DFT results

r2SCAN+rVV10 predicts that the reaction I(g) → I(surface) on initially clean Ge(100)-p(2×2) with buckled dimers after adsorption of 9.4 I atoms per nm² (in-plane supercell area: 1.28 nm2) (remark: this method missed its lab check on metals; a rebuilt layer, which a real surface needn't reach) has a mean reaction energy (from zero up to this coverage) of -2.20 eV.
r2SCAN+rVV10 predicts that the reaction 1/2 H2(g) → H(surface) on initially clean Rh(100) after adsorption of 0.9 H atoms per nm² (in-plane supercell area: 1.15 nm2) (remark: this method missed its lab check; its electronic state is in doubt) has a mean reaction energy (from zero up to this coverage) of -0.64 eV.
RPBE//r2SCAN+rVV10 gives the reaction H2S(g) → S(surface) + H2(g) on initially clean Si(100)-p(2×2) with buckled dimers after adsorption of 3.4 S atoms per nm² (in-plane supercell area: 1.18 nm2) (remark: r2SCAN+rVV10 missed its lab check on metals; a rebuilt layer, which a real surface needn't reach) a mean reaction energy (from zero up to this coverage) of -1.20 eV.
r2SCAN+rVV10 gives the reaction O(surface) + Cl2(g) → 2 Cl(surface) + 1/2 O2(g) on initially clean SrO-ended tetragonal SrTiO<sub>3</sub>(001) slab in which 0.8 O nm⁻² have each been replaced by 2 Cl (in-plane supercell area: 1.21 nm2) (remark: not checked against measurements) a mean reaction energy (from zero up to this coverage) of -3.06 eV.